LaAgSb in P6̄m2 by PET-MAD-S 1.6 (machine-learned potential) → lowest optical phonon at the zone centre (negative if imaginary) 32.82 cm⁻¹
Na₂YKI₅Br in P1 by r²SCAN → lowest optical phonon at the zone centre (negative if imaginary) 33.44 cm⁻¹
LiO (dilithium peroxide) in P4₂/mnm, biaxially strained by -3% in the (001) plane by GGA-PBEsol → lowest optical phonon at the zone centre (negative if imaginary) 85.32 cm⁻¹
L12 TiCo3 in Pm-3m, +2.4% biaxial strain in the (110) plane by r²SCAN (remark: doubtful) → lowest optical phonon at the zone centre (negative if imaginary) 161.8 cm⁻¹